How well do first-principles methods describe Ca[B(OH)4]2 (P-1)?

Density. Calculations give 2.31 g/cm³ with r2SCAN+rVV10. Experiment gives 2.14 g/cm³ (frolovite).